Calculated properties

## SiO$_{2}$ (amorphous, surface OH: 4.1 nm⁻²), band of the bend of OH bonded to Si (the highest in wavenumber of 3 such; one mode per cell) at the reacting site after the step O-H* + Hf(NEtMe)4 → O-Hf(NEtMe)3* + HNEtMe, cell area 1.5 nm²
r2SCAN+rVV10 results
remark: such values missed their lab check in r2SCAN+rVV10; one small patch, and a learned potential made the glass; the product may have lower forms
vibrational frequency in the harmonic approximation: 1253 cm-1

## Si(100)-(2×1), with one H on each dimer atom, band of the Si-H stretch of SiH bonded to three Si (one mode per cell) at the reacting site before the step Si-H* + Hf(NEtMe)4 → Si-NEtMe* + HfH(NEtMe)3, 1.2 nm² cell
rev-vdW-DF2 results
vibrational frequency in the harmonic approximation: 2081 cm-1